Computed values

r2SCAN with spin–orbit coupling predicts that hole carriers in CrVO4-type indium phosphate has a S (600 K, doping 1e+18 cm⁻³) of 664 uV/K, a S (600 K, doping 1e+19 cm⁻³) of 466 uV/K, a S (600 K, doping 1e+20 cm⁻³) of 274 uV/K and a S (600 K, doping 1e+21 cm⁻³) of 126 uV/K.

r2SCAN with spin–orbit coupling predicts that holes in Hg2CdTe3 (Cc) (remark: The undoped crystal's own electrons and holes change the coefficient by 10 μV/K or more up to 10¹⁹ per cm³ at 300 K, up to 10¹⁹ at 600 K and up to 10²⁰ at 900 K, and the second set's often at heavier doping and lower temperature too. Those values, of which some even have their sign reversed, hang on the gap, and on giving electrons and holes the same relaxation time. r2SCAN can close a real gap. HSE06 gives these bands a gap of 0.18 eV) has a S (600 K, doping 1e+18 cm⁻³) of -50 uV/K, a S (600 K, doping 1e+19 cm⁻³) of 88 uV/K, a S (600 K, doping 1e+20 cm⁻³) of 155 uV/K and a S (600 K, doping 1e+21 cm⁻³) of 53 uV/K.

r2SCAN with spin–orbit coupling predicts that n-type carriers in Ca$_5$SnTe$_6$ (C2/m, #12) has a S (600 K, doping 1e+18 cm⁻³) of -584 uV/K, a S (600 K, doping 1e+19 cm⁻³) of -387 uV/K, a S (600 K, doping 1e+20 cm⁻³) of -197 uV/K and a S (600 K, doping 1e+21 cm⁻³) of -53 uV/K.

HSE06 with spin–orbit coupling predicts that hole carriers in Sr$_4$Al$_6$O$_{12}$Se (I$\bar{4}$3m, #217) (remark: The holes are so heavy that they may hop rather than move in bands, which the calculation assumes) has a S (600 K, doping 1e+18 cm⁻³) of 790 uV/K, a S (600 K, doping 1e+19 cm⁻³) of 591 uV/K, a S (600 K, doping 1e+20 cm⁻³) of 392 uV/K and a S (600 K, doping 1e+21 cm⁻³) of 186 uV/K.

r2SCAN with spin–orbit coupling predicts that n-type carriers in In$_2$Ga$_3$As$_3$S$_3$ (Pmm2, #25) has a S (600 K, doping 1e+18 cm⁻³) of -328 uV/K, a S (600 K, doping 1e+19 cm⁻³) of -151 uV/K and a S (600 K, doping 1e+20 cm⁻³) of -68 uV/K.

HSE06 with spin–orbit coupling predicts that n-type carriers in BaZr(PO$_4$)$_2$ (P$\bar{3}$m1, #164) has a S (600 K, doping 1e+18 cm⁻³) of -581 uV/K, a S (600 K, doping 1e+19 cm⁻³) of -384 uV/K, a S (600 K, doping 1e+20 cm⁻³) of -197 uV/K and a S (600 K, doping 1e+21 cm⁻³) of -57 uV/K.

r2SCAN with spin–orbit coupling predicts that n-type carriers in Cd$_4$Te$_3$S (Pmm2, #25) has a S (600 K, doping 1e+18 cm⁻³) of -300 uV/K, a S (600 K, doping 1e+19 cm⁻³) of -131 uV/K and a S (600 K, doping 1e+20 cm⁻³) of -44 uV/K.

r2SCAN with spin–orbit coupling gives n-type carriers in yttrium molybdate (Pba2, #32) a S (600 K, doping 1e+18 cm⁻³) of -673 uV/K, a S (600 K, doping 1e+19 cm⁻³) of -474 uV/K, a S (600 K, doping 1e+20 cm⁻³) of -277 uV/K and a S (600 K, doping 1e+21 cm⁻³) of -90 uV/K.